amorphous InGaZnO4, Ga atom (bonded to 4 O; 2.75 Å from the defect) at an O vacancy (charge +2; the missing O was bonded to 2 In, 1 Ga and 1 Zn; nearest metals Zn at 2.5 Å, In at 2.5 Å, Ga at 2.7 Å, In at 2.8 Å and Zn at 3.1 Å)
functional: r2SCAN
remark: not checked against measurements; a learned potential made the glass; without the cell's charged background, about 0.2 eV higher per unit of positive charge; with the core hole its sign may differ
initial-state chemical shift of the Ga 1s binding energy from its mean in the defect-free film: 0.00 eV
change in the atom's initial-state Ga 1s binding energy on introducing the defect: -0.07 eV